First-principles data

DFT (PBEsol) predicts that a silver interstitial (Agᵢ) in CaF₂ in No. 225 (in the lowest-lying minimum on its diffusion path) (remark: depends on the cell's size; not checked against measurements) has a one third of the trace of the isotropic elastic dipole tensor, Tr(P)/3, in the +1 charge state with the Fermi energy at the valence-band edge (positive if the defect expands the lattice) of 9.1 eV.

PBE0-D3(BJ)/SMD//B3LYP-D4 predicts that the aqueous cleavage of the Ge-O bond of GeH(GeH3)2-OH (a cluster model of germanium) by F⁻ (3 additional explicit H₂O, etchant at 1 mol L⁻¹, associative reaction path) (remark: this method missed its lab check) has a G(adduct intermediate) − G(separated reactants) at 25 °C of 53.6 kJ/mol, a Gibbs free energy of TS2 (Ge–O bond cleavage with 2 H transfers) relative to the separated reactants at 25 °C of 84.9 kJ/mol and a G_rel of the product complex (25 °C, reference: infinitely separated reactants) of 79.0 kJ/mol.

r2SCAN meta-GGA predicts that mode I cleavage on (100) in BaSnO₃ in No. 221 (cubic perovskite (Pm-3m)) (remark: this method missed its lab check; may depend on the slab's thickness; leaves out plastic flow and lattice trapping) has a mode I Griffith fracture toughness of 0.80 MPa m^0.5.

DD-PBE0 gives oxygen interstitial (O_i) in amorphous Ga-Zn oxide with Ga:Zn = 1:5 (site where it relaxes to a peroxide ion at charge 0, O bonded to Zn (2.02, 2.03, 2.10 Å) and its partner O to Zn (1.96, 2.16 Å), E_F at the conduction band bottom, against ½O₂) (remark: a learned potential made the glass; not checked against measurements, and a related check on crystals missed; a single hole may be bound too weakly; one site in one model; includes a lasting rearrangement of the glass) an E^f (q = -1) of -0.19 eV.

rev-vdW-DF2 predicts that the dissociation step H₂(a) → 2 H(a) on Ir(211) bearing an adlayer of 2.2 EtCp per square nanometre (lateral cell area: 1.82 nm²) (remark: this method missed its lab check on clean surfaces' barriers; any barrier to entering the layer is left out; the saddle is mainly another motion than the bond's breaking) has a transition-state energy referenced to the vapor-phase reactant of 0.00 eV.

HSE06 hybrid DFT gives lead on the gallium site (PbGa) in monoclinic Ga₂O₃ (charge 0, spin 1/2, on the Ga site with 6 O at a mean 2.00 Å, about Cs symmetry, nucleus: Pb with 6 O at 2.19 to 2.35 Å, part of the defect and with the most spin) (remark: this charge is never the stable one; the isotropic part lacks core polarization) a lead-207 (²⁰⁷Pb) principal hyperfine value, smallest in size of 40015 MHz, an intermediate principal value of the ²⁰⁷Pb hyperfine tensor, ordered by magnitude of 40043 MHz and a ²⁰⁷Pb hyperfine tensor eigenvalue largest in absolute value of 40054 MHz.

DD-PBE0 on HSE06 geometries predicts that Sn on Ga's site next to a vacancy of Ga in zinc-blende GaAs in F-43m (charge 0, spin 1, about Cs symmetry, nucleus: As with 3 Ga at 2.44 to 2.46 Å, 3.71 Å from the atom with the most spin, mean of 2 alike) (remark: probably depends on the cell's size) has a Voronoi atomic spin population ρ of 0.280 electrons.

HSE06+rVV10 on r2SCAN+rVV10 geometries gives one Re atom on substrate-free monolayer 1H-MoSe₂ with a Mo-centred vacancy complex that includes all six Se neighbours, three from each face (remark: not checked against measurements; the empty opening is metastable; a trap on the path costs more to leave; leaving the opening costs more) a ΔE‡ for passage through the sheet, relative to the landing site of 0.69 eV.